Simulation summary

Q: What does r2SCAN give for a Zn atom (bonded to 4 O; 3.66 Å from the defect) at an O vacancy (charge +2; the missing O was bonded to 1 In and 2 Ga; nearest metals Ga at 2.4 Å, Zn at 2.7 Å, Ga at 2.7 Å, In at 2.8 Å and Zn at 2.8 Å) in non-crystalline InGaZnO4 formed by cooling at 3 kelvin per picosecond (remark: such values missed their lab check; a learned potential made the glass)?
A: The quadrupole coupling C_Q of ⁶⁷Zn is 21.7 MHz and the field-gradient asymmetry η is 0.23.

Task: estimate the LAK on r2SCAN geometries result for a Zn atom (bonded to 4 O at 1.94 to 2.07 Å) in amorphous indium zinc oxide with an atomic In:Zn ratio of 1:3 (defect-free, quenched sample 4) (remark: such values missed their lab check; a learned potential made the glass; the sign means little, as η is near 1).
Answer: quadrupole coupling C_Q of ⁶⁷Zn -12.7 MHz

Task: estimate the LAK on r2SCAN geometries result for a Zn atom (bonded to 4 O; 2.50 Å from the defect) at interstitial H (charge +1; as a hydroxyl; nearest metals Zn at 2.5 Å, Zn at 2.5 Å, Zn at 2.6 Å, Zn at 2.7 Å and Ga at 3.2 Å) in amorphous In-Ga-Zn oxide (In:Ga:Zn = 1:1:4) (remark: such values missed their lab check; a learned potential made the glass).
Answer: quadrupole coupling C_Q of ⁶⁷Zn -16.0 MHz